DFT results

Task: estimate the r2SCAN (on a learned potential's structures, which DFT didn't relax again where its forces were small, with any size correction from that potential's own relaxations) result for scheelite-type CaMoO4 in I41/a (ion: Li, by: interstitial, directions: 1).
Answer: interstitial Li migration barrier along the lowest-energy path 1.73 eV

Q: What does r2SCAN+rVV10 give for the (11-23) surface plane of hexagonal AuCs2 in P6_3/mmc (remark: perhaps lowered by a distortion)?
A: The surface energy σ is 0.06 J/m².

Q: What does r²SCAN give for the (20-21) surface of Sm2IrB3 in P6/mmm?
A: The work function Φ is 3.41 eV.

Q: What does a learned potential (on structures that it relaxed and DFT didn't) give for cubic HfCa6O8 in Fm-3m (ion: Cu, by: interstitial, directions: 1)?
A: The lowest barrier to long-range interstitial Cu migration from a machine-learned interatomic potential is 3.70 eV.

Q: What does r2SCAN+rVV10 give for tetragonal Zn2CdMgS4 in I-4?
A: The magnetic moment is 0.00 Bohr magnetons per atom.

Task: estimate the r²SCAN result for cubic Pd2Hg2O7 in Fd-3m.
Answer: magnetic moment 0.13 Bohr magnetons per atom

Task: estimate the r²SCAN result for orthorhombic Na2SiS3 in Cmc2_1.
Answer: bulk modulus K 32 GPa

Q: What does HSE06 give for orthorhombic TiCu2RaS4 in P222_1?
A: The theoretical minimum direct band gap is 2.60 eV and the theoretical SOC-corrected band gap is 2.31 eV.

Task: estimate the the study of a defect in HSE06 (on r2SCAN's structures) result for a Nb-for-Hf substitution in monoclinic SnHf3O8 in P2.
Answer: HSE06 dopant donor ionization energy EC − ED 1.52 eV, EA − E_VBM of the defect (HSE06) 4.81 eV and ionisation energy of the defect's deepest level with respect to the nearer band edge (HSE06) 1.52 eV

Task: estimate the r²SCAN result for tetragonal HgMgAgTlSe4 in I-4.
Answer: bulk modulus K 48 GPa

Q: What does r2SCAN+rVV10 give for Cu12Cd6Sn5MoTe18Se5Br in P1 (remark: the magnetic order is undecided)?
A: The magnetic moment is 0.06 Bohr magnetons per atom.

Q: What does r²SCAN give for orthorhombic FeBaO4 in Pnma?
A: The E_f is -1.90 eV atom⁻¹.

Q: What does r2SCAN+rVV10 give for orthorhombic In2Mg5 in Ibam?
A: The crystal elongation from the Wulff construction is 1.02, the flatness of the crystal's equilibrium form is 1.05, the surface area fraction of the dominant form on the equilibrium crystal shape is 20 %, the average surface energy of the equilibrium crystal shape is 0.78 J/m², the ΔEf (5 nm particle) is 0.023 eV atom⁻¹ and the sphericity of the equilibrium crystal shape is 0.96.

Q: What does r²SCAN give for BiIn2O5 in C2/c?
A: The E_f is -1.47 eV atom⁻¹.

Task: estimate the r2SCAN+rVV10 result for tetragonal chalcocite (Cu2S).
Answer: average surface energy of the equilibrium crystal shape 0.60 J/m², surface area fraction of the dominant form on the equilibrium crystal shape 85 %, flatness of the crystal's equilibrium form 1.03, crystal elongation from the Wulff construction 1, sphericity of the equilibrium crystal shape 0.90 and ΔEf (5 nm particle) -0.133 eV atom⁻¹

Task: estimate the r²SCAN result for the (010) surface plane of orthorhombic Ga4GeBiAs2 in Pmm2.
Answer: surface energy σ 0.58 J/m²